First-principles data

isolated neutral N–Os atom pair, lowest electronic state found, head-on collision, by centre-of-mass energy by scalar-relativistic PBE0 (remark: not checked against measurements) → minimum internuclear distance at a collision energy of 300 eV 0.663 Å, minimum internuclear distance at a collision energy of 1000 eV 0.4636 Å, minimum internuclear distance at a collision energy of 3000 eV 0.3128 Å
an isolated pair of neutral C and W atoms, lowest electronic state found, head-on collision, by centre-of-mass energy by scalar-relativistic Hartree-Fock (remark: not checked against measurements) → minimum internuclear distance at a collision energy of 300 eV 0.642 Å, minimum internuclear distance at a collision energy of 1000 eV 0.4394 Å, minimum internuclear distance at a collision energy of 3000 eV 0.2917 Å
isolated neutral Cr–Ba atom pair, lowest electronic state found, head-on collision, by centre-of-mass energy by scalar-relativistic Hartree-Fock (remark: not checked against measurements) → minimum internuclear distance at a collision energy of 1 eV 2.693 Å, minimum internuclear distance at a collision energy of 3 eV 2.248 Å, minimum internuclear distance at a collision energy of 10 eV 1.813 Å, minimum internuclear distance at a collision energy of 30 eV 1.462 Å, minimum internuclear distance at a collision energy of 100 eV 1.132 Å, minimum internuclear distance at a collision energy of 300 eV 0.875 Å
an isolated pair of neutral Cr and Se atoms, lowest electronic state found, head-on collision, by centre-of-mass energy by scalar-relativistic r²SCAN (remark: not checked against measurements) → minimum internuclear distance at a collision energy of 1 eV 1.719 Å, minimum internuclear distance at a collision energy of 3 eV 1.647 Å, minimum internuclear distance at a collision energy of 10 eV 1.491 Å, minimum internuclear distance at a collision energy of 30 eV 1.282 Å, minimum internuclear distance at a collision energy of 100 eV 1.020 Å, minimum internuclear distance at a collision energy of 300 eV 0.787 Å
an isolated pair of neutral Zn and Cd atoms, lowest electronic state found, head-on collision, by centre-of-mass energy by scalar-relativistic r²SCAN (remark: not checked against measurements) → minimum internuclear distance at a collision energy of 1000 eV 0.623 Å, minimum internuclear distance at a collision energy of 3000 eV 0.4513 Å
isolated neutral Fe–Ir atom pair, lowest electronic state found, head-on collision, by centre-of-mass energy by scalar-relativistic Hartree-Fock (remark: not checked against measurements; lacks spin-orbit coupling, which matters here) → minimum internuclear distance at a collision energy of 3 eV 1.912 Å, minimum internuclear distance at a collision energy of 10 eV 1.630 Å, minimum internuclear distance at a collision energy of 30 eV 1.348 Å, minimum internuclear distance at a collision energy of 100 eV 1.075 Å
isolated neutral Sn–La atom pair, lowest electronic state found, head-on collision, by centre-of-mass energy by scalar-relativistic ωB97M-V (remark: not checked against measurements) → minimum internuclear distance at a collision energy of 1 eV 2.199 Å, minimum internuclear distance at a collision energy of 3 eV 2.088 Å, minimum internuclear distance at a collision energy of 10 eV 1.876 Å, minimum internuclear distance at a collision energy of 30 eV 1.614 Å, minimum internuclear distance at a collision energy of 100 eV 1.287 Å, minimum internuclear distance at a collision energy of 300 eV 1.007 Å
an isolated pair of neutral Ca and Br atoms, lowest electronic state found, head-on collision, by centre-of-mass energy by scalar-relativistic LDA (remark: not checked against measurements) → minimum internuclear distance at a collision energy of 1000 eV 0.539 Å, minimum internuclear distance at a collision energy of 3000 eV 0.3705 Å
an isolated pair of neutral Sc and Pd atoms, lowest electronic state found, head-on collision, by centre-of-mass energy by scalar-relativistic Hartree-Fock (remark: not checked against measurements) → minimum internuclear distance at a collision energy of 1 eV 1.940 Å, minimum internuclear distance at a collision energy of 3 eV 1.775 Å, minimum internuclear distance at a collision energy of 10 eV 1.526 Å, minimum internuclear distance at a collision energy of 30 eV 1.293 Å, minimum internuclear distance at a collision energy of 100 eV 1.031 Å, minimum internuclear distance at a collision energy of 300 eV 0.808 Å
isolated neutral Rh–Tl atom pair, lowest electronic state found, head-on collision, by centre-of-mass energy by scalar-relativistic ωB97M-V (remark: not checked against measurements; lacks spin-orbit coupling, which matters here) → minimum internuclear distance at a collision energy of 1 eV 2.021 Å, minimum internuclear distance at a collision energy of 3 eV 1.922 Å, minimum internuclear distance at a collision energy of 10 eV 1.744 Å, minimum internuclear distance at a collision energy of 30 eV 1.529 Å, minimum internuclear distance at a collision energy of 100 eV 1.254 Å
isolated neutral Mn–I atom pair, lowest electronic state found, head-on collision, by centre-of-mass energy by scalar-relativistic LDA (remark: not checked against measurements) → minimum internuclear distance at a collision energy of 1 eV 1.841 Å, minimum internuclear distance at a collision energy of 3 eV 1.762 Å, minimum internuclear distance at a collision energy of 10 eV 1.601 Å, minimum internuclear distance at a collision energy of 30 eV 1.388 Å, minimum internuclear distance at a collision energy of 100 eV 1.110 Å, minimum internuclear distance at a collision energy of 300 eV 0.863 Å
an isolated pair of neutral Zn and Nb atoms, lowest electronic state found, head-on collision, by centre-of-mass energy by scalar-relativistic r²SCAN (remark: not checked against measurements) → minimum internuclear distance at a collision energy of 1 eV 2.062 Å, minimum internuclear distance at a collision energy of 3 eV 1.879 Å, minimum internuclear distance at a collision energy of 10 eV 1.612 Å, minimum internuclear distance at a collision energy of 30 eV 1.344 Å, minimum internuclear distance at a collision energy of 100 eV 1.060 Å, minimum internuclear distance at a collision energy of 300 eV 0.822 Å
an isolated pair of neutral He and Fe atoms, lowest electronic state found, head-on collision, by centre-of-mass energy by scalar-relativistic r²SCAN (remark: not checked against measurements) → minimum internuclear distance at a collision energy of 1 eV 1.601 Å, minimum internuclear distance at a collision energy of 3 eV 1.286 Å, minimum internuclear distance at a collision energy of 10 eV 0.993 Å, minimum internuclear distance at a collision energy of 30 eV 0.766 Å, minimum internuclear distance at a collision energy of 100 eV 0.533 Å, minimum internuclear distance at a collision energy of 300 eV 0.3634 Å
an isolated pair of neutral Be and Fe atoms, lowest electronic state found, head-on collision, by centre-of-mass energy by scalar-relativistic Hartree-Fock (remark: not checked against measurements) → minimum internuclear distance at a collision energy of 3 eV 1.673 Å, minimum internuclear distance at a collision energy of 10 eV 1.230 Å, minimum internuclear distance at a collision energy of 30 eV 0.913 Å, minimum internuclear distance at a collision energy of 100 eV 0.665 Å, minimum internuclear distance at a collision energy of 300 eV 0.4647 Å, minimum internuclear distance at a collision energy of 1000 eV 0.289 Å
an isolated pair of neutral I and Hg atoms, lowest electronic state found, head-on collision, by centre-of-mass energy by scalar-relativistic r²SCAN (remark: not checked against measurements) → minimum internuclear distance at a collision energy of 1 eV 2.205 Å, minimum internuclear distance at a collision energy of 3 eV 2.061 Å, minimum internuclear distance at a collision energy of 10 eV 1.832 Å, minimum internuclear distance at a collision energy of 30 eV 1.581 Å, minimum internuclear distance at a collision energy of 100 eV 1.293 Å, minimum internuclear distance at a collision energy of 300 eV 1.042 Å
isolated neutral Zn–Re atom pair, lowest electronic state found, head-on collision, by centre-of-mass energy by scalar-relativistic MP2 (remark: not checked against measurements; lacks spin-orbit coupling, which matters here; less sure, as one determinant describes the pair poorly) → minimum internuclear distance at a collision energy of 30 eV 1.390 Å
isolated neutral O–Au atom pair, lowest electronic state found, head-on collision, by centre-of-mass energy by scalar-relativistic r²SCAN (remark: not checked against measurements) → minimum internuclear distance at a collision energy of 1000 eV 0.4939 Å, minimum internuclear distance at a collision energy of 3000 eV 0.3337 Å
an isolated pair of neutral Ar and Au atoms, lowest electronic state found, head-on collision, by centre-of-mass energy by scalar-relativistic MP2 (remark: not checked against measurements) → minimum internuclear distance at a collision energy of 1000 eV 0.619 Å
isolated neutral V–Co atom pair, lowest electronic state found, head-on collision, by centre-of-mass energy by scalar-relativistic MP2 (remark: not checked against measurements; far from CCSD(T), as second order isn't enough) → minimum internuclear distance at a collision energy of 10 eV 1.194 Å, minimum internuclear distance at a collision energy of 30 eV 1.074 Å
an isolated pair of neutral Br and Sn atoms, lowest electronic state found, head-on collision, by centre-of-mass energy by scalar-relativistic PBE0 (remark: not checked against measurements) → minimum internuclear distance at a collision energy of 1 eV 1.916 Å, minimum internuclear distance at a collision energy of 3 eV 1.842 Å, minimum internuclear distance at a collision energy of 10 eV 1.678 Å, minimum internuclear distance at a collision energy of 30 eV 1.455 Å, minimum internuclear distance at a collision energy of 100 eV 1.165 Å, minimum internuclear distance at a collision energy of 300 eV 0.917 Å
isolated neutral Ni–Se atom pair, lowest electronic state found, head-on collision, by centre-of-mass energy by scalar-relativistic CCSD(T) (remark: not checked against measurements) → minimum internuclear distance at a collision energy of 3 eV 1.561 Å, minimum internuclear distance at a collision energy of 10 eV 1.418 Å, minimum internuclear distance at a collision energy of 30 eV 1.228 Å, minimum internuclear distance at a collision energy of 100 eV 0.994 Å
isolated neutral Zn–Hf atom pair, lowest electronic state found, head-on collision, by centre-of-mass energy by scalar-relativistic MP2 (remark: not checked against measurements; lacks spin-orbit coupling, which matters here) → minimum internuclear distance at a collision energy of 30 eV 1.368 Å, minimum internuclear distance at a collision energy of 100 eV 1.094 Å
isolated neutral Ne–Na atom pair, lowest electronic state found, head-on collision, by centre-of-mass energy by scalar-relativistic PBE0 (remark: not checked against measurements) → minimum internuclear distance at a collision energy of 1000 eV 0.3178 Å, minimum internuclear distance at a collision energy of 3000 eV 0.1859 Å
isolated neutral N–Ca atom pair, lowest electronic state found, head-on collision, by centre-of-mass energy by scalar-relativistic CCSD(T) (remark: not checked against measurements; less sure, as one determinant describes the pair poorly) → minimum internuclear distance at a collision energy of 30 eV 0.958 Å